Simulation summary

Th2Pd2In (P4/mbm) was studied in DFT (r2SCAN), where its ρ equals 10.94 g cm⁻³, its signed distance to the hull of all other phases (positive above) equals -52 meV per atom, its cohesive energy equals 5.34 eV/atom and its electronic density of states at the Fermi level N(E_F) equals 0.70 per eV per atom.
MgCuLiTe₂ (P3m1) was studied in DFT-PBE, where its formation enthalpy equals -0.60 eV/atom.